{"formula": "InGaZnO4", "sg": "P2/m", "case": "Al on Ga's site next to interstitial F, Ga and Zn ordered in rows, charge +2, spin 3/2, about C1 symmetry, nucleus: O with 1 Ga at 1.91 Å and 2 Zn at 2.04 Å, 5.87 Å from the atom with the most spin", "xc": "HSE06", "¹⁷O isotropic hyperfine coupling constant [MHz]": -17.5, "electron–nuclear dipolar coupling constant T for ¹⁷O (A∥ = A_iso + 2T) [MHz]": -36.4, "oxygen-17 quadrupole coupling constant (QCC) [MHz]": -10.4, "quadrupole asymmetry parameter": 0.21, "Voronoi atomic spin population ρ [electrons]": 0.693, "local s-channel spin population (PAW-sphere projection) [electrons]": 0.012}
{"formula": "cubic cadmium telluride CdTe", "sg": "No. 216", "case": "glide on (111) with slip vector 1/2[1-10], shuffle set, free-electron concentration of 2×10²⁰ cm⁻³", "xc": "r²SCAN", "remark": "not checked against measurements", "unstable stacking fault energy γ_usf with in-plane relaxation also allowed [mJ/m²]": 387, "normalised shear displacement at the peak of the γ-line, relaxed laterally and along the normal": 0.5}